{"compound": "Mg₅Ag₂Sb₄", "space_group": "#82", "system": "gap: own, wavelength: 365, period: 100, width: 30, height: 150", "method": "r2SCAN, with independent particles", "n (film, λ = 365 nm)": 3.96, "k (film, λ = 365 nm)": 2.92}
{"compound": "CaF2-type cobalt disilicide", "method": "DFT-r2SCAN", "middle principal plasma frequency normalised by the highest": 1, "solar-weighted absorptance of a planar surface [%]": 42, "light transmittance τ_v of a layer of thickness 10 nm under daylight illumination [%]": 60, "localized surface plasmon resonance quality factor −ε_1/ε_2 at 633 nm": 0.00, "633 nm reflectivity [%]": 24, "ΔR between polarizations at 633 nm [points]": 0}
{"compound": "CaGa₂N₂", "space_group": "#194", "system": "carriers: electrons", "method": "DFT-HSE06", "minimum eigenvalue of the electron effective mass tensor at the HSE06 level [m0]": 0.17, "maximum eigenvalue of the electron effective mass tensor at the HSE06 level [m0]": 0.25, "assured conduction-band density of states effective mass at the HSE06 level [m0]": 0.21, "electron Fermi-surface complexity factor calculated with the HSE06 hybrid functional": 1, "assured N_v*K* for electrons (HSE06)": 1, "minimum vertical separation between the two lowest conduction bands near the CBM (HSE06) [eV]": 1.13}
{"compound": "ScZrNb₄Cu₃", "space_group": "#129", "system": "spin-orbit: if heavy", "method": "isotropic Eliashberg theory in r2SCAN", "superconducting T_c within the isotropic approximation to Eliashberg theory [K]": 12.4}
{"compound": "Sc₂WC₂N (101̄0)", "space_group": "#194", "method": "DFT-r2SCAN", "γ_surf [J m⁻²]": 1.9}
{"compound": "ZnIn₂SnP₄", "space_group": "#121", "method": "r2SCAN+rVV10", "mean atomic volume [Å³ per atom]": 24}
{"compound": "YTh₂N", "space_group": "#194", "method": "DFT-r2SCAN", "remark": "the magnetic order is undecided", "maximum local moment m_max [Bohr magnetons]": 0.27, "magnetization [T]": 0.00, "abs((N_↑ − N_↓)/(N_↑ + N_↓)) at E_F [%]": 0.00, "energy of the lowest non-ferromagnetic order relative to the ferromagnetic state [meV per magnetic atom]": -2}
{"compound": "(NO)(SO₃F)", "space_group": "#160", "method": "DFT-HSE06", "calculated band-gap energy [eV]": 2.0}